At the LDA level, a two-dimensional structure of NbW2S3Se3 (Cm) (1 layer) shows an electronic DOS in a window of about ±0.2 eV centered on the Fermi energy of 0.396 states/eV per atom. According to PBEsol, a (11-20) slab of NiCuAl (P3m1) (5.3 Å film) has a WF of 4.31 eV. At the PBE level, a (11-20) slab of ordered In0.5Al0.5Sb (R3m) (6.8 Å film) shows an ionization energy of 4.77 eV. At the revTPSS level, the neutral H_i defect in Ta2TiC3 (Immm) (30-atom cell, from the pure elements) (remark: doubtful: it includes the strain energy of another functional's geometry) shows an E_f of 1.96 eV. According to PET-MAD-S 1.6 (machine-learned potential), a vanadium substitutional on Ta in TaW2MoN4 (P-3m1) (1 in 4) has a substitution energy of -0.66 eV. According to PBE, a (110) slab of ordered Mg0.8Cd0.2Ag (P4/mmm) (4.8 Å film) has a mean nearest-neighbour distance of 2.840 angstrom, a distance between the top and bottom atomic planes of the slab of 2.730 angstrom and a closest atom–atom distance of 2.820 angstrom. At the PBE+D3(BJ) level, a (110) slab of tiemannite (HgSe) (6.6 Å film) shows an electron affinity χ of 4.65 eV. At the PBE level, the (11-20) surface of AuCuSn2 (P-6m2) (8.6 Å film) shows a mean nearest-neighbour distance of 2.664 angstrom, a distance between the top and bottom atomic planes of the slab of 6.648 angstrom and a closest atom–atom distance of 2.476 angstrom.